Calculated properties

Crystal, Symmetry, Functional, Result
Au5La4Sr, "P4/mmm, No. 123", r2SCAN meta-GGA, per-atom electron population of the occupied La(5d) states 2.2; La 5d-band center vs. EF (occupied states) -2.42 eV; per-atom electron population of the occupied La(4f) states 0.2; La 4f-band center vs. EF (occupied states) -2.14 eV; per-atom electron population of the occupied Au(5d) states 9.6; Au 5d-band center vs. EF (occupied states) -4.80 eV
Tl3GdS3, P21/m, r2SCAN+rVV10, "per-atom electron population of the occupied S(3p) states 4.6; sulfur 3p band centre (filled states only, valence band top at zero) -1.99 eV"
AgGa5Zn6, "Pmmm, No. 47", r2SCAN meta-GGA, per-atom electron population of the occupied Ag(4d) states 9.8; Ag 4d-band center vs. EF (occupied states) -5.84 eV; per-atom electron population of the occupied Zn(3d) states 10; Zn 3d-band center vs. EF (occupied states) -7.78 eV; per-atom electron population of the occupied Ga(4s) states 1.3; Ga 4s-band center vs. EF (occupied states) -6.49 eV
Cu3Se4Zr, "P-43m, No. 215", r2SCAN meta-GGA, per-atom electron population of the occupied Cu(3d) states 9.7; Cu 3d-band center vs. EF (occupied states) -2.01 eV; per-atom electron population of the occupied Zr(4d) states 3.1; per-atom electron population of the occupied Se(4p) states 4.6; Se 4p-band center vs. EF (occupied states) -2.57 eV
Ca8CuMg2, "C2/m, No. 12", r2SCAN meta-GGA, per-atom electron population of the occupied Cu(3d) states 9.9; Cu 3d-band center vs. EF (occupied states) -2.83 eV
SmCo(SeO3)2Cl, P-1, r2SCAN+U, "per-atom electron population of the occupied Sm(5d) states 1.1; samarium 5d band centre (filled states only, valence band top at zero) -3.46 eV; per-atom electron population of the occupied Co(3d) states 7.2; cobalt 3d band centre (filled states only, valence band top at zero) -2.45 eV; per-atom electron population of the occupied Se(4p) states 2.1; selenium 4p band centre (filled states only, valence band top at zero) -5.02 eV"
CsF4KMg, "I4mm, No. 107", r2SCAN meta-GGA, "per-atom electron population of the occupied Cs(5p) states 5.9; cesium 5p band centre (filled states only, valence band top at zero) -4.72 eV; per-atom electron population of the occupied K(3p) states 6.0; potassium 3p band centre (filled states only, valence band top at zero) -10.24 eV; per-atom electron population of the occupied F(2p) states 5.8; fluorine 2p band centre (filled states only, valence band top at zero) -1.14 eV"
C3H4ON2S, "P-1, No. 2", r2SCAN+rVV10, "per-atom electron population of the occupied C(2p) states 2.2; carbon 2p band centre (filled states only, valence band top at zero) -6.44 eV; per-atom electron population of the occupied H(1s) states 0.6; hydrogen 1s band centre (filled states only, valence band top at zero) -7.26 eV; per-atom electron population of the occupied O(2p) states 4.6; oxygen 2p band centre (filled states only, valence band top at zero) -4.17 eV"
BaIn4La, "F-43m, No. 216", r2SCAN meta-GGA, per-atom electron population of the occupied Ba(5p) states 5.9; Ba 5p-band center vs. EF (occupied states) -13.92 eV; per-atom electron population of the occupied La(5d) states 2.3; La 5d-band center vs. EF (occupied states) -1.69 eV; per-atom electron population of the occupied La(4f) states 0.1; La 4f-band center vs. EF (occupied states) -1.05 eV
AgSb2, "P-3m1, No. 164", r2SCAN+rVV10, per-atom electron population of the occupied Ag(4d) states 9.8; Ag 4d-band center vs. EF (occupied states) -5.04 eV; per-atom electron population of the occupied Sb(5s) states 1.8; Sb 5s-band center vs. EF (occupied states) -9.27 eV; per-atom electron population of the occupied Sb(5p) states 3.3; Sb 5p-band center vs. EF (occupied states) -3.19 eV
Ag9Ca3In2, "Immm, No. 71", r2SCAN meta-GGA, per-atom electron population of the occupied Ag(4d) states 9.9; Ag 4d-band center vs. EF (occupied states) -4.93 eV; per-atom electron population of the occupied In(5s) states 1.5; In 5s-band center vs. EF (occupied states) -5.56 eV; per-atom electron population of the occupied In(5p) states 2.8; In 5p-band center vs. EF (occupied states) -2.62 eV
LaPd6Al12, R-3m, r2SCAN meta-GGA, per-atom electron population of the occupied La(5d) states 2.1; La 5d-band center vs. EF (occupied states) -2.62 eV; per-atom electron population of the occupied La(4f) states 0.2; La 4f-band center vs. EF (occupied states) -1.14 eV; per-atom electron population of the occupied Pd(4d) states 9.3; Pd 4d-band center vs. EF (occupied states) -4.49 eV